crystal, case, method, remark, result
"In-Ga-Zn oxide (amorphous, 1:2:1 metal atomic ratio)", "O atom (bonded to 1 In, 1 Ga and 1 Zn at 1.77 to 2.06 Å), defect-free, quenched sample 4", DFT-r2SCAN, such values missed their lab check; a learned potential made the glass, ¹⁷O C_Q 4.33 MHz; η (EFG) 0.89
amorphous In-Ga-Zn oxide (In:Ga:Zn = 1:3:6), "O atom (bonded to 2 Ga and 1 Zn; to 1 In, 2 Ga and 1 Zn without the defect; 3.60 Å from the defect) at interstitial H (charge +1; as a hydroxyl; nearest metals Ga at 2.3 Å, Zn at 2.5 Å, In at 2.6 Å, In at 2.9 Å and Ga at 2.9 Å)", DFT-r2SCAN, such values missed their lab check; a learned potential made the glass, ¹⁷O C_Q 4.46 MHz; η (EFG) 0.11
melt-quenched amorphous InGaZnO₄ (quench rate 270 K/ps), "O atom (bonded to 1 In, 1 Ga and 2 Zn; to 1 In, 1 Ga and 1 Zn without the defect; 2.50 Å from the defect) at interstitial H (charge -1; as H on metal; nearest metals Zn at 1.7 Å, In at 1.8 Å, Ga at 2.5 Å, Zn at 3.3 Å and Zn at 3.3 Å)", LAK on r2SCAN geometries, such values missed their lab check; a learned potential made the glass; usually not the lowest form at this charge, ¹⁷O C_Q 4.09 MHz
amorphous In-Ga-Zn oxide (In:Ga:Zn = 4:2:3), "O atom (bonded to 2 In and 2 Zn; 3.64 Å from the defect) at interstitial H (charge -1; as a hydroxyl; nearest metals Ga at 2.4 Å, Zn at 2.6 Å, Zn at 2.8 Å, In at 2.9 Å and Ga at 3.0 Å)", DFT-r2SCAN, "such values missed their lab check; a learned potential made the glass; metals trap two of the electrons, and in HSE06 such forms are almost never as stable as charge +1", ¹⁷O C_Q 2.86 MHz; η (EFG) 0.44
amorphous Ga-Zn oxide (Ga:Zn = 2:1), "O atom (bonded to 2 Ga and 1 Zn; 3.76 Å from the defect) at interstitial H (charge -1; as a hydroxyl; nearest metals Ga at 2.5 Å, Ga at 2.5 Å, Zn at 2.6 Å, Zn at 2.7 Å and Ga at 3.1 Å)", HSE06 on r2SCAN geometries, "such values missed their lab check; a learned potential made the glass; metals trap two of the electrons, and in HSE06 such forms are almost never as stable as charge +1; includes a lasting rearrangement of the glass", ¹⁷O C_Q -3.92 MHz
amorphous In-Ga oxide (In:Ga = 2:1), "O atom (bonded to 1 In and 2 Ga; 3.28 Å from the defect) at an O vacancy (charge 0; the missing O was bonded to 2 In and 1 Ga; nearest metals In at 1.5 Å, In at 1.8 Å, Ga at 1.9 Å, Ga at 3.5 Å and In at 3.6 Å)", HSE06 on r2SCAN geometries, such values missed their lab check; a learned potential made the glass, ¹⁷O C_Q 5.65 MHz
"In-Ga-Zn oxide (amorphous, 3:2:1 metal atomic ratio)", "O atom (bonded to 3 In and 1 Ga; 3.96 Å from the defect) at interstitial H (charge +1; as a hydroxyl; nearest metals In at 2.6 Å, Ga at 2.6 Å, In at 2.8 Å, In at 3.1 Å and In at 3.1 Å)", DFT-r2SCAN, such values missed their lab check; a learned potential made the glass; includes a lasting rearrangement of the glass, ¹⁷O C_Q 1.69 MHz; η (EFG) 0.69
amorphous Ga-Zn-O with Ga:Zn = 1:2, "O atom (bonded to 3 Zn; 2.86 Å from the defect) at interstitial H (charge -1; as H on metal; nearest metals Zn at 1.7 Å, Zn at 1.7 Å, Zn at 2.8 Å, Ga at 2.8 Å and Zn at 3.1 Å)", LAK on r2SCAN geometries, such values missed their lab check; a learned potential made the glass; usually not the lowest form at this charge, ¹⁷O C_Q 4.52 MHz
"In-Ga-Zn oxide (amorphous, 4:1:1 metal atomic ratio)", "O atom (bonded to 4 In at 2.12 to 2.31 Å), defect-free, quenched sample 1", DFT-r2SCAN, such values missed their lab check; a learned potential made the glass, ¹⁷O C_Q 2.76 MHz; η (EFG) 0.52
"In-Ga-Zn oxide (amorphous, 3:1:2 metal atomic ratio)", "O atom (bonded to 1 In, 1 Ga and 2 Zn; 2.77 Å from the defect) at an O vacancy (charge +2; the missing O was bonded to 2 In and 1 Ga; nearest metals In at 2.2 Å, In at 2.5 Å, Ga at 3.0 Å, Ga at 3.1 Å and In at 3.3 Å)", DFT-r2SCAN, such values missed their lab check; a learned potential made the glass; includes a lasting rearrangement of the glass, ¹⁷O C_Q -2.85 MHz; η (EFG) 0.50
"In-Ga-Zn oxide (amorphous, 5:1:6 metal atomic ratio)", "O atom (bonded to 1 In and 3 Zn; 2.94 Å from the defect) at an O vacancy holding one H (charge -1; as H on metal; the missing O was bonded to 2 In and 2 Zn; nearest metals Zn at 1.8 Å, In at 2.0 Å, Zn at 2.3 Å, In at 2.7 Å and In at 3.7 Å)", HSE06 on r2SCAN geometries, "such values missed their lab check; a learned potential made the glass; it may ionize in a larger cell; metals trap two of the electrons, and in HSE06 such forms are almost never as stable as charge +1", ¹⁷O C_Q -2.09 MHz
amorphous In-Ga-Zn oxide (In:Ga:Zn = 2:1:1), "O atom (bonded to 2 In and 1 Ga; 3.91 Å from the defect) at interstitial H (charge -1; as a hydroxyl; nearest metals In at 2.6 Å, In at 2.6 Å, Ga at 2.6 Å, In at 3.0 Å and In at 3.1 Å)", DFT-r2SCAN, "such values missed their lab check; a learned potential made the glass; it may ionize in a larger cell; metals trap two of the electrons, and in HSE06 such forms are almost never as stable as charge +1; includes a lasting rearrangement of the glass", ¹⁷O C_Q 4.78 MHz; η (EFG) 0.20
amorphous In-Ga oxide (In:Ga = 1:5), "O atom (bonded to 1 In and 2 Ga; 2.66 Å from the defect) at interstitial H (charge -1; as H on metal; nearest metals Ga at 1.5 Å, Ga at 2.5 Å, In at 2.5 Å, Ga at 3.0 Å and Ga at 3.2 Å)", HSE06 on r2SCAN geometries, such values missed their lab check; a learned potential made the glass; usually not the lowest form at this charge; includes a lasting rearrangement of the glass, ¹⁷O C_Q 5.50 MHz
amorphous In-Ga-Zn oxide (In:Ga:Zn = 1:3:2), "O atom (bonded to 2 In and 1 Ga; 2.90 Å from the defect) at an O vacancy holding two H (charge +2; as one H on metal and a hydroxyl; the missing O was bonded to 2 In and 1 Ga; nearest metals Ga at 1.9 Å, In at 2.1 Å, In at 2.2 Å, Ga at 3.2 Å and Ga at 3.2 Å)", LAK on r2SCAN geometries, such values missed their lab check; a learned potential made the glass, ¹⁷O C_Q 4.68 MHz
"In-Ga-Zn oxide (amorphous, 10:1:1 metal atomic ratio)", "O atom (bonded to 3 In and 1 Ga; 2.97 Å from the defect) at an O vacancy (charge 0; the missing O was bonded to 4 In; nearest metals In at 1.7 Å, In at 2.3 Å, In at 2.6 Å, In at 2.7 Å and Ga at 3.4 Å)", LAK on r2SCAN geometries, such values missed their lab check; a learned potential made the glass; it may ionize in a larger cell, ¹⁷O C_Q 1.09 MHz
amorphous In-Zn-O with In:Zn = 1:2, "O atom (bonded to 2 In and 2 Zn; 2.84 Å from the defect) at interstitial H (charge +1; as a hydroxyl; nearest metals Zn at 2.5 Å, Zn at 2.6 Å, In at 2.6 Å, In at 2.6 Å and Zn at 2.8 Å)", LAK on r2SCAN geometries, such values missed their lab check; a learned potential made the glass, ¹⁷O C_Q 2.36 MHz
In₂O₃ (amorphous), "O atom (bonded to 3 In; 3.47 Å from the defect) at interstitial H (charge -1; as a hydroxyl; nearest metals In at 2.6 Å, In at 2.7 Å, In at 2.8 Å, In at 2.9 Å and In at 2.9 Å)", HSE06 on r2SCAN geometries, "such values missed their lab check; a learned potential made the glass; it may ionize in a larger cell; metals trap two of the electrons, and in HSE06 such forms are almost never as stable as charge +1; includes a lasting rearrangement of the glass", ¹⁷O C_Q 4.28 MHz
"In-Ga-Zn oxide (amorphous, 1:1:2 metal atomic ratio)", "O atom (bonded to 1 In, 1 Ga and 2 Zn at 1.82 to 2.27 Å), defect-free, quenched sample 4", LAK on r2SCAN geometries, such values missed their lab check; a learned potential made the glass, ¹⁷O C_Q 3.05 MHz
"In-Ga-Zn oxide (amorphous, 1:1:4 metal atomic ratio)", "O atom (bonded to 1 In, 1 Ga and 2 Zn at 1.84 to 2.24 Å), defect-free, quenched sample 2", LAK on r2SCAN geometries, such values missed their lab check; a learned potential made the glass, ¹⁷O C_Q 3.09 MHz
amorphous In-Ga-Zn oxide (In:Ga:Zn = 3:1:1), "O atom (bonded to 2 In and 1 Ga; 2.86 Å from the defect) at an O vacancy holding one H (charge +1; as H on metal; the missing O was bonded to 3 In and 1 Ga; nearest metals Ga at 1.7 Å, In at 2.3 Å, In at 2.6 Å, In at 2.7 Å and In at 3.3 Å)", LAK on r2SCAN geometries, such values missed their lab check; a learned potential made the glass, ¹⁷O C_Q 6.20 MHz
"In-Ga-Zn oxide (amorphous, 2:2:1 metal atomic ratio)", "O atom (bonded to 1 Ga and 2 Zn at 1.86 to 2.02 Å), defect-free, quenched sample 8", DFT-r2SCAN, such values missed their lab check; a learned potential made the glass, ¹⁷O C_Q -2.60 MHz; η (EFG) 0.48